Computed values

At the HSE06 hybrid DFT level, an O vacancy with added 2 H near the interface of amorphous SiO2 on amorphous InGaZnO4 (model 2) (1.7 Å into the amorphous SiO2 from interface 1) (remark: one site in one model; the passivant doesn't stay bonded at the defect; its depth differs with its charge) shows a total spin magnetic moment (q = +4) of 0.00 μ_B.